{"formula": "α-cristobalite SiO2(101) surface with 4.9 single silanol groups/nm²", "case": "reaction Ge-O-H* + Sn(NMe2)4 → Ge-O-Sn(NMe2)3* + HNMe2 (next cycle's ligand exchange; following O-H* + GeCl4 → O-GeCl3* + HCl and then O-GeCl3* + H2O → O-GeCl2(OH)* + HCl and then O-GeCl2(OH)* + H2O → O-GeCl(OH)2* + HCl and then O-GeCl(OH)2* + H2O → O-Ge(OH)3* + HCl; the grafted Ge is bonded to one O of the surface), calculated in a cell of 1.63 square nanometers", "xc": "transition-state theory on r²SCAN+rVV10", "remark": "this method missed its lab check on barriers; a lower path may exist", "log10 k for the surface reaction of the adsorbed reactant (k in s⁻¹, 100 °C)": 8.4, "log10 k for the surface reaction of the adsorbed reactant (k in s⁻¹, 200 °C)": 9.3, "log10 k for the surface reaction of the adsorbed reactant (k in s⁻¹, 300 °C)": 9.9, "log10 k for the surface reaction of the adsorbed reactant (k in s⁻¹, 400 °C)": 10.3}